First-principles data

trigonal GaBP2(11-20) (P3m1), film thickness 3.5 Å
functional: PBE+D4
EA: 4.38 eV

InGaSe2 (R3m), sheet, 2 layers
functional: HSE06@PBE
calculated band gap E_g: 1.64 eV

Pt3Se2Te4 (Cm), (010) surface, 7.9 Å film
functional: GGA-PBE
surface energy per unit area: 0.69 J/m²

antifluorite Mg2Ge (Fm-3m), (311) surface, 9.6 Å film
functional: GGA-PBEsol
electron work function: 4.04 eV

MnP-type PdGe(010) (Pnma), film thickness 7.2 Å
functional: GGA-PBE
electron work function: 4.46 eV

Sn3PbS2Se2, free-standing 2D crystal
functional: WC
remark: doubtful: it includes the strain energy of another functional's geometry
formation energy from the elements: -0.38 eV/atom

monoclinic Bi2Nb2TeSe7 (Pm)
functional: LDA
atomic volume: 26.1 Å^3/atom

awaruite (Ni3Fe), neutral H interstitial (H_i), supercell size: 32 atoms, chemical potential limit: Fe-rich
functional: GGA-PBE
E_form: 0.12 eV

MoSe2 (P21/m), sheet, 4 layers
functional: PBE+D3(BJ)
cleavage energy: 0.54 J/m²

monoclinic ordered SnS0.5Se1.5 (Pc), free-standing 2D crystal, layer count 2
functional: r2SCAN+D3(BJ)
cleavage energy: 0.30 J/m²

tetragonal Ta2Se (P4/nmm), substitutional Te on the Se site (Te_Se), 1 out of 8
functional: r2SCAN+rVV10
density of states N(E) averaged over approximately E_F ± 0.4 eV: 0.521 states/eV per atom

hexagonal Ti4InAlC2 (P-6m2), neutral Al antisite on the Ti site (Al_Ti) (site 1 of 2), 32-atom simulation cell, with respect to the elemental phases
functional: GGA-PBE
E_form: 1.86 eV